Calculated properties

crystal & space group & theory & result \\
\hline
FePd9Te2 & P4/mmm & DFT (r2SCAN) & absolute local spin moment on Fe including SOC 3.58 μB \\
AlW$_2$Si & P4mm & DFT (r2SCAN) & first-neighbor distance r(W–Si) 2.63 Å; first-neighbor distance r(Al–Si) 2.66 Å; first-neighbor distance r(W–Al) 2.68 Å \\
Cu$_3$KP$_3$O$_8$F$_6$ & C2/c & r2SCAN shifted to the HSE06 gap & photon energy at which the direct absorption coefficient reaches 1 μm⁻¹ 4.50 eV; computed absorption onset relative to the band gap 0.23 eV; photon energy at which the direct absorption coefficient reaches 10 μm⁻¹ 4.85 eV; direct-transition absorption coefficient α(589 nm) 0.00 per μm; ideal PCE at 0.5 μm absorber thickness (direct transitions only) 0.0 % \\
WTiMnO$_6$ & P$\bar{3}$1c & r2SCAN+U & compression modulus 133 GPa \\